DFT results

CaMgBi, (100)-oriented film, with a thickness of about 9 Å, orientation given in the ordered crystal's own axes by PBEsol -> work function 3.67 eV
Sr3Ca4 [I4/mmm, #139], (1 0 1) face, 9.0 Å thick film by r2SCAN+rVV10 -> work function 2.77 eV
LiGaSi [F-43m, #216], (1 1 0) face, 10.3 Å thick film by PBEsol (remark: doubtful) -> work function 4.13 eV
V5Ru2Fe [I4/mmm, #139], (1 0 0) face, 6.2 Å thick film by HSE06 -> work function 4.77 eV
BaVS3, (110)-oriented film, thickness ≈ 11 Å by vdW-DF-cx -> work function 3.52 eV
PdAuCuSn2 [P3m1, #156], (11-20) face, 6.6 Å thick film by PBEsol -> work function 4.54 eV
Ca4ZrPd5 [P4/mmm, #123], (1 1 0) face, 9.7 Å thick film by r2SCAN -> work function 3.13 eV
MoAl [Fd-3m, #227], (0 0 1) face, 9.3 Å thick film by LDA -> work function 4.20 eV